Computed values

MgVI4, neutral I vacancy (next to 1 Mg and 2 V) in a sheet, 36-atom cell by HSE06 → calculated largest gap near EF 1.691 eV, calculated energy separation between the highest filled and lowest empty states 1.570 eV, total magnetic moment per cell 19 Bohr magnetons, maximum spin magnetic moment on a single atom 2.996 Bohr magnetons